{"compound": "Ba2ScPd4Sb3", "space_group": "P-4m2", "system": "Bi substituting for Sb (5-fold site), 6.67% Bi", "method": "HSEsol", "electronic density of states near the Fermi level (within about 0.4 eV) [states/eV per atom]": 0.407}
{"compound": "G-phase Ti₆Co₇Al₁₆", "system": "point defect Co(Ti)×, supercell of 29 atoms", "method": "BLYP", "electronic density of states near the Fermi level (within about 0.4 eV) [states/eV per atom]": 0.567}
{"compound": "Al3 Ge2 La1", "space_group": "P6₃/mmc", "system": "point defect Zn(Al) (7-fold site), substituted fraction x = 1/18", "method": "rev-vdW-DF2", "electronic density of states near the Fermi level (within about 0.4 eV) [states/eV per atom]": 0.423}
{"compound": "C1 Fe2 P1 Sc1", "space_group": "Cmcm", "method": "LDA", "electronic density of states near the Fermi level (within about 0.4 eV) [states/eV per atom]": 0.598}
{"compound": "Al2 Ta1 Zn1", "space_group": "P4/mmm", "system": "point defect Vac(Ta)×, supercell of 32 atoms", "method": "BEEF-vdW", "electronic density of states near the Fermi level (within about 0.4 eV) [states/eV per atom]": 0.335}
{"compound": "Co4 Mn3 Pt1", "space_group": "P4̄m2", "system": "point defect Ir(Co) (site 2 of 3), substituted fraction x = 1/16", "method": "GGA-PBEsol", "remark": "doubtful", "electronic density of states near the Fermi level (within about 0.4 eV) [states/eV per atom]": 1.133, "spin polarization near the Fermi level [%]": -30.73, "cell spin magnetic moment [μ_B]": 8.309, "maximum atom-resolved spin moment [μ_B]": 2.915}
{"compound": "LiIrPb2O6", "space_group": "R3", "system": "Ga substituting for Pb (site 2 of 2), 1 in 8", "method": "r2SCAN+SOC", "electronic density of states near the Fermi level (within about 0.4 eV) [states/eV per atom]": 0.336}
{"compound": "NiAs-type aluminum phosphide", "space_group": "P6₃/mmc", "system": "point defect Nb(Al), substituted fraction x = 1/24", "method": "r2SCAN+SOC", "electronic density of states near the Fermi level (within about 0.4 eV) [states/eV per atom]": 0.203}
{"compound": "B4 Ta3 W3", "space_group": "Cm", "system": "point defect Cl(B) (site 1 of 3), substituted fraction x = 1/12", "method": "r²SCAN", "electronic density of states near the Fermi level (within about 0.4 eV) [states/eV per atom]": 0.365}
{"compound": "La5 Sb3", "space_group": "P6₃/mcm", "system": "point defect Ga(Sb), substituted fraction x = 1/12", "method": "LAK", "electronic density of states near the Fermi level (within about 0.4 eV) [states/eV per atom]": 0.960}
{"compound": "Ba3Ru2BiO9", "space_group": "P-3m1", "system": "neutral Ru vacancy, 30-atom cell", "method": "HSEsol", "electronic density of states near the Fermi level (within about 0.4 eV) [states/eV per atom]": 0.385}
{"compound": "C1 Nb10 Si6", "space_group": "P3̄1m", "system": "point defect Si(Nb)× (site 1 of 3), supercell of 34 atoms", "method": "GGA-PBEsol", "electronic density of states near the Fermi level (within about 0.4 eV) [states/eV per atom]": 0.459}